Mobile electrons in tetragonal Cd2MgTe4Zn (I-4) was studied in r2SCAN with spin–orbit coupling, where its maximum power factor per unit relaxation time (PF/τ) for Seebeck magnitudes ≥ 100 μV/K at 600 K equals 3.9 ×10¹⁰ W/(m K² s) and its maximum power factor per unit relaxation time (PF/τ) for Seebeck magnitudes ≥ 100 μV/K at 900 K equals 8.9 ×10¹⁰ W/(m K² s).
orthorhombic BaCa2S4Sr (Imma) was studied in r2SCAN+rVV10 and r2SCAN, where its frequency of the most intense IR-active phonon equals 183 cm⁻¹, its intensity of the strongest IR band equals 616 km/mol, its infrared intensity sum equals 3253 km/mol and its maximum polar LO phonon wavenumber equals 318 cm⁻¹.